Computed values

MACE-MPA-0+D3(BJ) (machine-learned potential) predicts that monoclinic ScIn$_3$Se$_4$Te$_2$ (Cm, #8) has a formation energy of -0.69 eV per atom.